Computed values

DFT-PBEsol run on BaAs2P (001) in C2/m, no. 12, thickness t = 4.5 Å finished: electron affinity χ = 2.03 eV